First-principles data

r²SCAN predicts that an O atom (bonded to 2 Ga and 1 Zn; 2.63 Å from the defect) at an O vacancy (charge +2; the missing O was bonded to 2 Ga and 1 Zn; nearest metals Ga at 1.9 Å, Ga at 2.1 Å, Zn at 2.5 Å, Ga at 3.4 Å and Ga at 3.5 Å) in amorphous Ga-Zn oxide (Ga:Zn = 2:1) (remark: not checked against measurements; a learned potential made the glass; without the cell's charged background, about 0.2 eV higher per unit of positive charge; with the core hole its sign may differ) has an initial-state O 1s binding energy relative to the average for oxygen in the defect-free film of 0.35 eV and an initial-state chemical shift of the O 1s XPS binding energy from the same atom's defect-free value of 0.64 eV. r²SCAN gives an O atom (bonded to 1 In, 1 Ga and 1 Zn; 2.75 Å from the defect) at an O vacancy holding one H (charge -1; as H on metal; the missing O was bonded to 1 In, 1 Ga and 2 Zn; nearest metals Zn at 1.9 Å, Zn at 2.0 Å, Ga at 2.2 Å, In at 2.2 Å and Ga at 3.4 Å) in a-In–Ga–Zn–O with cation ratio In:Ga:Zn = 1:4:1 (remark: not checked against measurements; a learned potential made the glass; metals trap two of the electrons, and in HSE06 such forms are almost never as stable as charge +1; includes a lasting rearrangement of the glass; without the cell's charged background, about 0.2 eV higher per unit of positive charge; with the core hole its sign may differ) an initial-state O 1s binding energy relative to the average for oxygen in the defect-free film of 0.09 eV and an initial-state chemical shift of the O 1s XPS binding energy from the same atom's defect-free value of 0.06 eV. ωB97M-V//ωB97X-D3(BJ) gives gaseous SbCl2(PMe3) (name: dichloro(trimethylphosphine)antimony) (remark: not checked against measurements) an electron affinity (adiabatic) of 2.07 eV. HSE06 ΔSCF on r²SCAN+rVV10 geometries predicts that a Zr atom (in C9H17N2O3Zr; bonded to 2 N and 5 C, and to 2 O of the surface) of the adsorbed product of the step O-Zr(C5H5)(NMe2)2* + O3 → O-Zr(C5H5)(NMe2)(NMeCH2-OOOH)* (earlier: ZrCp(NMe2)3 binds at O-H and loses NMe2 as HNMe2) on hydroxylated monoclinic ZrO2(-111), with 4.5 bridging OH per nm² (coverage 0.75 per nm²) (remark: its lab check passed, but had no case like this; the product may have lower forms; less sure for a transition metal in a compound) has an EB(Zr 3d5/2) − EB(substrate Zr 3d5/2) of -0.44 eV. RPBE predicts that S diffusion along the Σ5 (210)[001] symmetric tilt grain boundary in fcc Ir (remark: the same calculation in r2SCAN missed its lab check) has an energy of S in the substitutional position above its ground-state configuration there of 0.00 eV, an energy of the S–vacancy complex on Ir sites above the most stable S configuration there of 0.62 eV and an energy of interstitial or interstitialcy S above the most favourable S configuration there of 0.45 eV. r²SCAN gives S on C's site in 4H-SiC [P63mc] (4H polytype, charge +2, C3v symmetry, atom: the defect's S, with 4 Si as neighbours) a largest eigenvalue of the on-site force-constant matrix (all other atoms held fixed) of 20.1 eV/Å², an on-site IFC (intermediate axis, other atoms fixed) of 20.0 eV/Å² and a minimum principal value of the onsite force-constant tensor Φii (all other atoms clamped) of 19.9 eV/Å². ωB97M-V//r²SCAN+rVV10 predicts that EtNH2 adsorbed on bare monoclinic HfO2(-111) (coverage 0.76 per nm², intact) has a ΔE_ads (negative means binding) of -1.71 eV. optB86b-vdW on r²SCAN geometries predicts that Si migration by the vacancy mechanism in OsAl [Pm-3m] (starting from Si on Os's site and a vacancy of Os, whose lowest pair has Si moved to Al's site) (remark: not checked against measurements; an upper bound; activation energies built on it missed their lab check) has a migration barrier in all three dimensions of 2.47 eV and an energy of the highest solute–vacancy exchange transition state above the lowest-energy solute–vacancy pair of 1.52 eV. r²SCAN on r²SCAN+rVV10 geometries gives the reaction Ta-N + H2 → Ta-H + H-N of one molecule with one Ta-N bond in amorphous Ta3N5 (at one 2.18 Å bond picked as typical, with the attacked Ta bonded to 6 N, and the leaving N to 3 Ta at angles of 92° and 95° to the bond) (remark: barely checked against measurements; a learned potential made the glass; probably about 0.2 eV too low, to judge by coupled cluster on molecules; the search is unsure in glasses with a metal; the attacked bond doesn't fully break) a TS energy (relative to the isolated molecule and bare glass) of 2.12 eV. harmonic transition-state theory on optB88-vdW//rev-vdW-DF2 predicts that Mo(CH2CHCHCH2)3(ads) → Mo(CH2CHCHCH2)2(CH2CHCHCH)(ads) + H(ads) on Mo(110) at a H precoverage of 11.4 nm⁻² (1.75 nm² cell) (remark: the same calculation in rev-vdW-DF2 missed its lab check on clean surfaces' barriers; the barrier may be far too high, as the path may not begin at the reactant's lowest pose; may be too fast, as any rise to the separated fragments isn't counted) has a log10 k_fwd (s⁻¹) at 200 °C of 2.8, a log10 k_fwd (s⁻¹) at 300 °C of 4.6, a log10 k_fwd (s⁻¹) at 400 °C of 5.9 and a common logarithm of the reaction probability per surface collision from the gas phase at 300 °C, layer blocking not included of 0.0. r²SCAN molecular dynamics gives the recoil ejection of Si from the surface of bare NiSi(010), in the setting Pnma, whose b is the shortest axis (kick along the outward normal to the Si atom, which has 4 Si-Ni and 1 Si-Si bonds to the surface and lies 0.01 Å below the highest atom, 1.13 nm² cell at 0 K) (remark: not checked against measurements) an estimated outward translational energy of the desorbed Si atom after a recoil of 7.208 eV of 0.01 eV and an estimated outward translational energy of the desorbed Si atom after a recoil of 8.932 eV of 2.20 eV. r²SCAN+rVV10 gives one Cd adatom on free-standing monolayer h-BN carrying a single Stone-Wales defect (at the transition state for passing through) (remark: the atom heals the defect) an E_def(sheet) of 5.46 eV. harmonic transition-state theory on optB88-vdW//rev-vdW-DF2 predicts that the reaction AlH3(N(CH3)3)* → AlH2(N(CH3)3)* + H* on Al/Cu-terminated θ-CuAl2(101) (remark: the same calculation in rev-vdW-DF2 missed its lab check on barriers; a bond is so stretched that an adsorbate may be little more than its pieces; the path may not begin at the reactant's pose; it probably has a faster way to split) has a log10 k_fwd (s⁻¹) at 200 °C of 10.5, a log10 k_fwd (s⁻¹) at 300 °C of 10.9 and a log10 k_fwd (s⁻¹) at 400 °C of 11.2. rev-vdW-DF2//r²SCAN+rVV10 gives the etch step (*Si)Si(OH)3 + H2O(g) + NH3(g) → *SiH + NH3(g) + Si(OH)4(g) (H2O breaking the last Si-Si back bond, with NH3 as the proton's relay; once the site has reacted with 2 H2O) on hydrogen-terminated silicon (110) with one Si-H bond per top-layer atom (1.25 nm² cell) (remark: not checked against measurements; may include the relief of strain in an etched pit) a reaction energy from separated reactants to separated products of -2.32 eV, a reaction energy from separated reactants to adsorbed products of -3.11 eV and a total desorption energy of the two gaseous products of 0.79 eV. r²SCAN+rVV10 on rev-vdW-DF2 geometries gives an ordered monolayer of the sulfonic acid C10H5F17O3S (R-SO3H → RSO3* + ½ H2, R = 1H,1H,2H,2H-perfluorodecyl) on bare Al(111) surface (2.9 molecules per nm², 1 per cell) (remark: this kind of calculation missed its lab check; such changes were mostly too negative; a thicker slab binds a little more weakly) a coating-induced work function change of 0.00 eV. DD-PBE0 on HSE06 geometries predicts that the (Mg_Al + Mg_Al) complex in alpha-aluminum(III) oxide [R-3c, no. 167] (charge -1, spin 1/2, about C1 symmetry, nucleus: O with 4 Al at 1.87 to 2.02 Å, 2.51 Å from the atom with the most spin) has a ¹⁷O isotropic hyperfine coupling constant of -17.1 MHz, an anisotropic part b of the ¹⁷O hyperfine interaction (A∥ = a_iso + 2b) of -17.7 MHz and a site spin magnetisation (Voronoi-cell integration) of 0.098 electrons.